Relaxed structures from a DFT study of these cases:
- bulk tetragonal (P4mm) PbZr0.5Ti0.5O3; ordered alloy, stress-free
- bulk fcc Rh; stress-free
- a shorted capacitor of tetragonal (P4mm) PbZr0.5Ti0.5O3 (001) between Rh(001) electrodes; 17 cation planes thick, ending in PbO, ordered alloy, fcc Rh strained to fit the film, single domain

They can include metastable forms, forms that only their symmetry keeps from distorting, and reference structures, such as a clean host or a free molecule. Many lattices were held, and may come from another functional. Learned potentials proposed many of the starting structures, and made any amorphous part.

A periodic stack of film and electrode (50 O, 18 Pb, 25 Rh, 8 Ti and 8 Zr atoms), relaxed in r2SCAN+rVV10 with its third lattice vector free, with forces of up to 0.10 eV/Å left:
109
Lattice="5.6398 0 0 0 5.6398 0 -1.128 2.2559 47.3638" pbc="T T T"
O 1.339 1.48 1.481
O 4.304 1.507 1.51
O 1.367 4.151 1.467
O 4.334 4.182 1.496
Zr 2.82 5.646 1.78
Ti 0.013 2.833 1.988
O 0.024 2.845 3.727
O 2.82 5.649 3.776
Pb 2.82 2.848 4.221
Pb 0.001 5.666 4.221
O 1.365 1.486 5.768
O 4.282 1.486 5.762
O 1.365 4.209 5.77
O 4.282 4.209 5.765
Zr 2.823 5.667 6.092
Ti 0.003 2.847 6.153
O 0.003 2.847 7.905
O 2.823 5.667 8.07
Pb 2.823 2.847 8.475
Pb 0.003 5.667 8.475
O 1.365 1.486 10.021
O 4.282 1.486 10.022
O 1.365 4.209 10.021
O 4.282 4.209 10.021
Ti 0.003 2.847 10.41
Zr 2.823 5.667 10.355
O 0.003 2.847 12.16
O 2.823 5.667 12.335
Pb 2.823 2.847 12.735
Pb 0.003 5.667 12.735
O 1.365 1.486 14.283
O 4.282 1.486 14.283
O 1.365 4.209 14.283
O 4.282 4.209 14.283
Zr 2.823 5.667 14.616
Ti 0.003 2.847 14.672
O 0.003 2.847 16.422
O 2.823 5.667 16.597
Pb 2.823 2.847 16.997
Pb 0.003 5.667 16.997
O 1.365 1.486 18.545
O 4.282 1.486 18.544
O 1.365 4.209 18.545
O 4.282 4.209 18.545
Ti 0.003 2.847 18.934
Zr 2.823 5.667 18.878
O 0.003 2.847 20.684
O 2.823 5.667 20.859
Pb 2.823 2.847 21.259
Pb 0.003 5.667 21.259
O 1.365 1.486 22.806
O 4.282 1.486 22.807
O 1.365 4.209 22.806
O 4.282 4.209 22.807
Zr 2.823 5.667 23.141
Ti 0.003 2.847 23.195
O 0.003 2.847 24.945
O 2.823 5.667 25.122
Pb 2.823 2.847 25.518
Pb 0.003 5.667 25.518
O 1.365 1.486 27.067
O 4.282 1.486 27.055
O 1.365 4.209 27.074
O 4.282 4.209 27.062
Zr 2.823 5.667 27.403
Ti 0.003 2.847 27.451
O -0.018 2.845 29.201
O 2.841 5.698 29.387
Pb 2.809 2.861 29.766
Pb -0.022 5.692 29.765
O 1.361 4.238 31.241
O 1.358 1.504 31.277
O 4.261 1.501 31.335
O 4.264 4.241 31.312
Zr 2.798 5.685 31.645
Ti -0.009 2.869 31.659
O 0.122 2.972 33.404
O 2.66 5.687 33.69
Pb 2.584 2.769 34.093
Pb -0.065 5.449 34.087
Rh 2.83 5.556 35.676
Rh 1.71 2.06 36.617
Rh 3.947 3.403 36.563
Rh 0.682 4.443 36.583
Rh -0.661 6.673 36.587
Rh 0.007 2.745 38.525
Rh 2.282 3.876 38.541
Rh 4.502 5.005 38.52
Rh 1.134 6.11 38.569
Rh 3.376 7.23 38.554
Rh 1.692 2.171 40.595
Rh 3.954 3.3 40.552
Rh 0.575 4.42 40.555
Rh 2.825 5.558 40.566
Rh -0.558 6.685 40.558
Rh 4.515 4.981 42.52
Rh 0.016 2.703 42.606
Rh 2.224 3.859 42.581
Rh 1.156 6.133 42.596
Rh 3.391 7.274 42.575
Rh 3.891 3.289 44.515
Rh 0.563 4.387 44.544
Rh 2.81 5.607 44.533
Rh -0.527 6.69 44.57
Rh 1.675 2.186 45.038
O 4.518 5.019 45.78
O 1.782 2.282 46.983
Pb 4.475 2.267 47.286
Pb 1.7 5.061 47.288
